Computed values

| Compound | Space group | Functional | Result |
|---|---|---|---|
| InAl2Ga3Te3Se3 | Cm | PET-OMAD-S+D3(BJ) (machine-learned potential) | Voigt–Reuss–Hill shear modulus 19.07 GPa; E_VRH 47.57 GPa; maximum zone-centre vibrational frequency of the computational cell 368.4 cm⁻¹; ΔH_mix relative to InGa5Te3Se3 (Cm) and InAl5Te3Se3 (Cm) -16.47 meV per atom; Poisson's ratio (Voigt–Reuss–Hill average) 0.247 |
| NiRhCo8Pt | Cm | MACE-MPA-0 (machine-learned potential) | Voigt–Reuss–Hill shear modulus 110.0 GPa; E_VRH 281.3 GPa; maximum zone-centre vibrational frequency of the computational cell 226.0 cm⁻¹; ΔH_mix relative to Rh2Co8Pt (C2/m) and Ni2Co8Pt (C2/m) -1.151 meV per atom; Poisson's ratio (Voigt–Reuss–Hill average) 0.279; longitudinal wave velocity of the polycrystalline aggregate 5.825 km/s |
| CsCaInBr6 | P312 | PET-OMat-S (machine-learned potential) | Voigt–Reuss–Hill shear modulus 4.03 GPa; E_VRH 10.67 GPa; single-crystal elastic constant C11 20.97 GPa; single-crystal elastic constant C12 10.97 GPa; single-crystal elastic constant C13 7.16 GPa; single-crystal elastic constant C33 9.45 GPa |
| Sc3PtNi2 | P4/mmm | MACE-MPA-0 (machine-learned potential) | Voigt–Reuss–Hill shear modulus 44.00 GPa; E_VRH 117.1 GPa; single-crystal elastic constant C11 169.4 GPa; single-crystal elastic constant C12 83.76 GPa; single-crystal elastic constant C13 87.89 GPa; single-crystal elastic constant C33 179.8 GPa |
| YSc2Hf3CN5 | Cm | PET-OMAD-S (machine-learned potential) | Voigt–Reuss–Hill shear modulus 161.7 GPa; E_VRH 389.4 GPa; maximum zone-centre vibrational frequency of the computational cell 654.7 cm⁻¹; ΔH_mix relative to YSc2Hf3N6 (C2/m) and YSc2Hf3C6 (C2/m) -55.72 meV per atom; Poisson's ratio (Voigt–Reuss–Hill average) 0.204; longitudinal wave velocity of the polycrystalline aggregate 6.858 km/s |
| Fe5Co4Pd | P4/m | EAM (force field) | Voigt–Reuss–Hill shear modulus 66.59 GPa; E_VRH 178.5 GPa; single-crystal elastic constant C11 281.8 GPa; single-crystal elastic constant C12 107.1 GPa; single-crystal elastic constant C13 168.2 GPa; single-crystal elastic constant C33 221.7 GPa |
| LaLu3O6 | Cm | DFT-PBEsol | Voigt–Reuss–Hill shear modulus 53.29 GPa; E_VRH 141.8 GPa; ΔH_mix relative to Lu2O3 (P-3m1) and La2O3 (P-3m1) 19.87 meV per atom; Poisson's ratio (Voigt–Reuss–Hill average) 0.330; longitudinal wave velocity of the polycrystalline aggregate 4.751 km/s; transverse wave speed cT in a polycrystalline solid 2.392 km/s |
| BeAg2SnSe4 | I-4 | PET-OMat-S (machine-learned potential) | Voigt–Reuss–Hill shear modulus 17.43 GPa; E_VRH 46.84 GPa; single-crystal elastic constant C11 68.04 GPa; single-crystal elastic constant C12 43.78 GPa; single-crystal elastic constant C13 42.19 GPa; single-crystal elastic constant C33 59.37 GPa |